Formula	Space group	Case	experiment	Functional	Calculated bandgap energy [eV]
VN	#129	at 8 GPa	VN (NaCl type, Fm-3m) at ambient pressure: band gap = 0 eV (a metal, no gap)	GGA-PBE	0.00